Calculated properties

| Compound | Case | Theory | Remark | ¹⁷O NMR quadrupolar coupling parameter C_Q [MHz] | η$_{Q}$ |
|---|---|---|---|---|---|
| glassy InGaZnO$_{4}$ | O atom (bonded to 2 In and 1 Zn; 2.64 Å from the defect) at interstitial H (charge +1; as a hydroxyl; nearest metals Zn at 2.2 Å, Ga at 2.4 Å, In at 2.7 Å, Ga at 2.8 Å and In at 2.9 Å) | r2SCAN | such values missed their lab check; a learned potential made the glass | 4.17 | 0.67 |